{"formula": "TiF", "sg": "R-3m", "case": "sheet, 2 layers", "xc": "PBEsol+DMFT", "computed energy band gap [eV]": 0.0}